First-principles data

At the r2SCAN level, Y2Au3Al4Sn [P-4m2] shows an electrons per atom (filled shells, Sn 5s) of 1.2, a band centre from the Fermi level (filled shells, Sn 5s) of -8.46 eV, an electrons per atom (filled shells, Sn 5p) of 2.9 and a band centre from the Fermi level (filled shells, Sn 5p) of -4.20 eV.
According to r2SCAN, CaTa6C3S6 [C2/m] has an electrons per atom (filled shells, Ta 5d) of 3.8, an electrons per atom (filled shells, C 2p) of 3.4, a band centre from the Fermi level (filled shells, C 2p) of -5.17 eV, an electrons per atom (filled shells, S 3p) of 4.7 and a band centre from the Fermi level (filled shells, S 3p) of -4.23 eV.
At the r2SCAN level, Sc2Pt4AlGe [Amm2] shows an electrons per atom (filled shells, Sc 3d) of 1.8, a band centre from the Fermi level (filled shells, Sc 3d) of -2.56 eV, an electrons per atom (filled shells, Pt 5d) of 9.0, a band centre from the Fermi level (filled shells, Pt 5d) of -3.65 eV, an electrons per atom (filled shells, Al 3p) of 2.3 and a band centre from the Fermi level (filled shells, Al 3p) of -3.92 eV.
According to r²SCAN+rVV10, K2BaCdBiSb [Pmc21] has an electrons per atom (filled shells, K 3p) of 6.0, a band centre from the valence band top (filled shells, K 3p) of -14.97 eV, an electrons per atom (filled shells, Ba 5p) of 6.0, a band centre from the valence band top (filled shells, Ba 5p) of -13.41 eV, an electrons per atom (filled shells, Cd 4d) of 10 and a band centre from the valence band top (filled shells, Cd 4d) of -8.63 eV.
According to r2SCAN, Zr2FeGa3 [P63/mmc] has an electrons per atom (filled shells, Ga 4p) of 2.4 and a band centre from the Fermi level (filled shells, Ga 4p) of -3.55 eV.
According to r2SCAN, La3MgCo [C2/m] has an electrons per atom (filled shells, La 5d) of 2.4, a band centre from the Fermi level (filled shells, La 5d) of -1.40 eV, an electrons per atom (filled shells, La 4f) of 0.2, a band centre from the Fermi level (filled shells, La 4f) of -1.20 eV, an electrons per atom (filled shells, Co 3d) of 7.9 and a band centre from the Fermi level (filled shells, Co 3d) of -1.72 eV.
According to r2SCAN, Ti8C4Bi [C2/m] has an electrons per atom (filled shells, Bi 6p) of 3.7 and a band centre from the Fermi level (filled shells, Bi 6p) of -3.77 eV.
At the r²SCAN+rVV10 level, Fr2AgNbS4 [Fddd] shows an electrons per atom (filled shells, Ag 4d) of 9.8, a band centre from the valence band top (filled shells, Ag 4d) of -3.37 eV, an electrons per atom (filled shells, Nb 4d) of 3.9, an electrons per atom (filled shells, S 3p) of 4.8 and a band centre from the valence band top (filled shells, S 3p) of -1.90 eV.
At the r2SCAN level, Mg12Ag2Ga5 [C2/m] shows an electrons per atom (filled shells, Ag 4d) of 9.8, a band centre from the Fermi level (filled shells, Ag 4d) of -5.69 eV, an electrons per atom (filled shells, Ga 4s) of 1.6, a band centre from the Fermi level (filled shells, Ga 4s) of -6.35 eV, an electrons per atom (filled shells, Ga 4p) of 3.3 and a band centre from the Fermi level (filled shells, Ga 4p) of -2.89 eV.
According to r2SCAN, AgZn6Al3 [P-3m1] has an electrons per atom (filled shells, Ag 4d) of 9.9, a band centre from the Fermi level (filled shells, Ag 4d) of -5.43 eV, an electrons per atom (filled shells, Zn 3d) of 10, a band centre from the Fermi level (filled shells, Zn 3d) of -7.90 eV, an electrons per atom (filled shells, Al 3p) of 2.7 and a band centre from the Fermi level (filled shells, Al 3p) of -4.51 eV.
According to r2SCAN, Y3Pt3Al [Cmcm] has an electrons per atom (filled shells, Y 4d) of 2.0, a band centre from the Fermi level (filled shells, Y 4d) of -2.64 eV, an electrons per atom (filled shells, Pt 5d) of 9.0, a band centre from the Fermi level (filled shells, Pt 5d) of -3.79 eV, an electrons per atom (filled shells, Al 3p) of 2.3 and a band centre from the Fermi level (filled shells, Al 3p) of -3.33 eV.
According to r2SCAN, La2Pd2Zn15 [R-3m] has an electrons per atom (filled shells, Zn 3d) of 10 and a band centre from the Fermi level (filled shells, Zn 3d) of -7.55 eV.
At the r2SCAN level, Ce3NiSi3 [Imm2] shows an electrons per atom (filled shells, Ce 5d) of 2.3, a band centre from the Fermi level (filled shells, Ce 5d) of -2.10 eV, an electrons per atom (filled shells, Ce 4f) of 1.1, a band centre from the Fermi level (filled shells, Ce 4f) of -0.43 eV, an electrons per atom (filled shells, Ni 3d) of 8.8 and a band centre from the Fermi level (filled shells, Ni 3d) of -2.14 eV.
At the r²SCAN+U level, CuFeAlO4 [P21] shows an electrons per atom (filled shells, O 2p) of 5.2 and a band centre from the valence band top (filled shells, O 2p) of -3.37 eV.
At the r2SCAN level, Ca3HfRh4 [P4/mmm] shows an electrons per atom (filled shells, Hf 5d) of 2.8, a band centre from the Fermi level (filled shells, Hf 5d) of -2.94 eV, an electrons per atom (filled shells, Rh 4d) of 8.7 and a band centre from the Fermi level (filled shells, Rh 4d) of -1.96 eV.
According to r2SCAN, Pd7SnSb2Te2 [I4/mmm] has an electrons per atom (filled shells, Sb 5s) of 1.7, a band centre from the Fermi level (filled shells, Sb 5s) of -9.75 eV, an electrons per atom (filled shells, Sb 5p) of 3.2, a band centre from the Fermi level (filled shells, Sb 5p) of -3.40 eV, an electrons per atom (filled shells, Te 5s) of 1.8 and a band centre from the Fermi level (filled shells, Te 5s) of -11.62 eV.
At the r2SCAN level, elpasolite Cs2KCuF6 shows an electrons per atom (filled shells, Cs 5p) of 5.9, a band centre from the valence band top (filled shells, Cs 5p) of -4.87 eV, an electrons per atom (filled shells, K 3p) of 6.0, a band centre from the valence band top (filled shells, K 3p) of -10.14 eV, an electrons per atom (filled shells, Cu 3d) of 8.7 and a band centre from the valence band top (filled shells, Cu 3d) of -2.93 eV.
At the r2SCAN level, Cu3Sn4 [R-3m] shows an electrons per atom (filled shells, Cu 3d) of 9.7, a band centre from the Fermi level (filled shells, Cu 3d) of -3.63 eV, an electrons per atom (filled shells, Sn 5s) of 1.6, a band centre from the Fermi level (filled shells, Sn 5s) of -7.20 eV, an electrons per atom (filled shells, Sn 5p) of 2.7 and a band centre from the Fermi level (filled shells, Sn 5p) of -3.52 eV.
According to r2SCAN, K2Ir(NH3)Cl5 [Pnma] has an electrons per atom (filled shells, H 1s) of 0.4, a band centre from the valence band top (filled shells, H 1s) of -8.05 eV, an electrons per atom (filled shells, Cl 3p) of 5.5 and a band centre from the valence band top (filled shells, Cl 3p) of -2.92 eV.
According to r²SCAN+rVV10, AgIn5Te8 [F-43m] has an electrons per atom (filled shells, Ag 4d) of 9.9, a band centre from the Fermi level (filled shells, Ag 4d) of -3.79 eV, an electrons per atom (filled shells, In 5s) of 1.1, a band centre from the Fermi level (filled shells, In 5s) of -5.80 eV, an electrons per atom (filled shells, In 5p) of 1.8 and an electrons per atom (filled shells, Te 5s) of 1.7.
At the r²SCAN+rVV10 level, CaSb2F8 [C2/m] shows an electrons per atom (filled shells, Sb 5s) of 1.7, a band centre from the valence band top (filled shells, Sb 5s) of -4.93 eV, an electrons per atom (filled shells, Sb 5p) of 1.1, a band centre from the valence band top (filled shells, Sb 5p) of -3.88 eV, an electrons per atom (filled shells, F 2p) of 5.7 and a band centre from the valence band top (filled shells, F 2p) of -3.37 eV.
According to r2SCAN, Rb3V5O14 [P31m] has an electrons per atom (filled shells, Rb 4p) of 6.0, a band centre from the valence band top (filled shells, Rb 4p) of -8.19 eV, an electrons per atom (filled shells, V 3d) of 2.9, a band centre from the valence band top (filled shells, V 3d) of -3.24 eV, an electrons per atom (filled shells, O 2p) of 4.8 and a band centre from the valence band top (filled shells, O 2p) of -2.16 eV.
According to r2SCAN, AgB3O5 [Pna21] has an electrons per atom (filled shells, Ag 4d) of 9.9, a band centre from the valence band top (filled shells, Ag 4d) of -1.36 eV, an electrons per atom (filled shells, B 2p) of 1.1, a band centre from the valence band top (filled shells, B 2p) of -6.32 eV, an electrons per atom (filled shells, O 2p) of 4.9 and a band centre from the valence band top (filled shells, O 2p) of -4.24 eV.
At the r2SCAN level, Na5AgF6 [C2/m] shows an electrons per atom (filled shells, Ag 4d) of 10, a band centre from the valence band top (filled shells, Ag 4d) of -0.97 eV, an electrons per atom (filled shells, F 2p) of 5.8 and a band centre from the valence band top (filled shells, F 2p) of -3.24 eV.